Calculated properties

Mg1 Os1 Si1 (#107) was studied in DFT (r2SCAN), where its volume equals 14.5 Å³/atom.